Simulation summary

Calculations on the band of the antisymmetric Hf-Cl stretch of Cl bonded to Hf (mixed with the torsion of OH bonded to Si; one mode per cell) at the reacting site before the step O-HfCl3* + H → O-HfCl2* + HCl (earlier: HfCl4 binds at O-H and loses Cl as HCl) on (101) surface of α-cristobalite SiO2 with 4.9 Q³ silanols/nm² (cell area 1.6 nm²) with rev-vdW-DF2 yield an average bond length for the stretching mode of 2.372 angstrom. With GGA-PBEsol, we obtain for the band of the Si-N stretch of NH2 bonded to Si (3 modes per cell) at the reacting site before the step N-H* + SiPh(OMe)3 → N-SiPh(OMe)2* + MeOH on (0001) surface of β-Si3N4 bearing 6.0 NH2 and 6.0 NH per square nanometer (cell area 1.5 nm²) an average bond length for the stretching mode of 1.732 angstrom.